Computed values

Calculations on AgVP2Se6 [P1] with r2SCAN+rVV10 yield a mass density of 4.91 g/cm³, a ΔE vs. competing phases of -24 meV/atom and a cohesive energy of the solid of 3.51 eV per atom.
With r2SCAN, we obtain for Sn₇Ti₃O₂₀ [Cmmm, orthorhombic] a heat of formation of -2.28 eV per atom.
With HSE06, we obtain for Mg3BN3 [P63/mmc] a net spin moment of 0.00 μ_B/atom.
With HSE06, we obtain for GaSiTe [R-3m, rhombohedral] a theoretical minimum vertical gap between the valence and conduction bands of 1.62 eV and a theoretical SOC-corrected band gap of 1.08 eV.
With Boltzmann equation in r2SCAN+rVV10, we obtain for TiCu₂Se₃ [Pmmn, orthorhombic] (temperature: 300) an average κ_L at 300 K (BTE, r2SCAN) of 2.83 W/m-K, a lattice thermal conductivity along the least conductive direction at 300 K (BTE, r2SCAN) of 1.00 W/m-K, a max-to-min anisotropy ratio of the phonon thermal conductivity at 300 K from r²SCAN BTE calculations of 4.09, a mean fractional phonon linewidth at T = 300 K from r²SCAN Boltzmann transport calculations of 2.80 % and a relative coherence contribution to the lattice thermal conductivity at 300 K (BTE, r2SCAN) of 2.67 %.
Calculations on the (110) face of ZnCu₃ [Pm-3m, cubic] with r2SCAN yield a γ_surf of 1.68 J m⁻².
Calculations on Mg₃PdO₆H₆Cl₂ [C2/m, monoclinic] with r2SCAN+rVV10 yield a shear modulus μ of 26 GPa and an elastic modulus of 65 GPa.
Calculations on Ga₁₂PdCe₄ [Im-3m, cubic] with r2SCAN yield a mean atomic volume of 19.5 A^3/atom.
With r2SCAN+U, we obtain for MoIn₂LiF₆ [Fm-3m, cubic] a bulk modulus of 50 GPa.
With r2SCAN, we obtain for CaMg3Ti4O12 [R3] a mean atomic volume of 10.7 A^3/atom.
Calculations on WSc₂O₆ [P321, trigonal] with r2SCANh yield a theoretical bandgap energy of 4.37 eV.
With r2SCAN, we obtain for Ir₂CdSe₄ [P-3m1, trigonal] a mass density of 8.02 g/cm³, a ΔE vs. competing phases of 141 meV/atom and a cohesive energy of the solid of 3.98 eV per atom.
Calculations on LaSrKTe₇ [Cmcm, orthorhombic] with r2SCAN, for the best-conducting or the mean polarisation (remark: above a zero of ε1 at 3.52 eV that is too damped to count) yield a lowest plasmon energy ħω_p (highest-conductivity or averaged polarization) of 13.25 eV.
Calculations on IrVGe [F-43m, cubic] with r2SCAN yield a heat of formation of -0.56 eV per atom.
Calculations on RuNaO₃ [Pnma, orthorhombic] with r2SCAN yield a mass density of 5.38 g/cm³, a ΔE vs. competing phases of 30 meV/atom and a cohesive energy of the solid of 4.56 eV per atom.
Calculations on the (001) face of Zn₂Ir [I4/mmm, tetragonal] with r2SCAN yield a work function Φ of 3.72 eV.